According to hybrid DFT (HSE06), Tl2Pt3Se4 (space group Fmmm) has a calculated E_g of 0.76 eV.

According to hybrid DFT (HSE06), lead(II) chloride (PbCl2) (space group P63mc) has a calculated E_g of 4.63 eV. As measured, PbCl2 (orthorhombic, Pnma) has a band gap of 4.86 eV (5 K, from n=1 and n=2 excitons, assumed hydrogenic, exciton series).

According to r2SCANh, sodium manganese dioxide (NaMnO2) (space group C2/c) has a calculated E_g of 2.31 eV.

According to GW (G₀W₀@r2SCAN), HB3O5 (space group P21/c) has a calculated E_g of 10.51 eV.